Computed values

crystal	symmetry	system	functional	remark	result
Fe3Cd2Si	No. 166	+2.4% (0001) biaxial strain, out-of-plane dimension fixed	DFT-PBEsol	-	DOS near E_F (about ±0.2 eV) 0.781 states/eV per atom; spin polarisation of the electronic states near the Fermi level -55.33 %; maximum spin magnetic moment on a single atom 2.115 Bohr magnetons; average in-plane stress (tensile positive) 6.819 GPa
Ir2MnTa	No. 119	-	PBEsol+SOC	not the ground state	DOS near E_F (about ±0.2 eV) 0.832 states/eV per atom; maximum spin magnetic moment on a single atom 2.637 Bohr magnetons; largest magnitude of the atomic orbital moment μ_L 0.109 Bohr magnetons
Ni3Mg2Si Laves phase	-	-	revTPSS	-	DOS near E_F (about ±0.2 eV) 0.381 states/eV per atom
K3RbN4F2	No. 8	under 15 GPa	rMS-RPBEl	-	DOS near E_F (about ±0.2 eV) 0.331 states/eV per atom